LAK predicts that La2PbHfO6 (R3) has a photon energy at which the absorption coefficient reaches 10 μm⁻¹ of 3.796 eV, an optical reflectivity at a wavelength of 589 nm of 14.22 %, a refractive index at 589 nm of 2.211, an imaginary refractive index (589 nm) of 0.000, a refractive index at 193 nm of 2.440 and an imaginary refractive index (193 nm) of 1.423.

DFT (PBEsol) gives Ir₂CaBa₃O₈ (P-3m1) (on the lattice of Ba3CaCo2O8) a N(E) within ~0.4 eV of E_F of 0.359 states/eV per atom.

revTPSS predicts that Mo3Co4Ni5 (P4/mmm) (-2.25% uniaxial strain along [110]) has a calculated energy gap of 0.00 eV.

PET-OMat-S (machine-learned potential) predicts that BaSr₄S₅ (I4/mmm) has a G_VRH of 29.87 GPa, an aggregate Young's modulus Y (VRH) of 73.59 GPa, an elastic constant C11 of 83.40 GPa, an elastic constant C12 of 36.02 GPa, an elastic constant C13 of 17.81 GPa and an elastic constant C33 of 101.8 GPa.